When monoclinic Ge2Si2N4SO (No. 8) is calculated with GGA-PBE, the mean distance from O to its 2 nearest neighbours is 1.664 Å and the mean distance from S to its 2 nearest neighbours is 2.192 Å.